Computed values

formula & space group & system & method & result \\
\hline
Ru$_{2}$CuAl & I$\bar{4}$m2 & with the lattice vectors of Ag$_{2}$CuAl & r²SCAN & density of states N(E) averaged over approximately E$_{F}$ ± 0.2 eV 0.958 states/eV per atom; ⟨v$_{F}$⟩ 2.365 10⁵ m/s; Drude ħω_p (rms average over x, y and z) 3.390 eV; ab-plane unscreened plasma frequency 3.567 eV; c-axis Drude plasma frequency 3.006 eV; directionally averaged resistivity–mean free path product 11.99 10⁻¹⁶ Ω m² \\
Rb2PdF6 & Fm-3m & - & GW (G₀W₀@PBE) & calculated bandgap 6.09 eV \\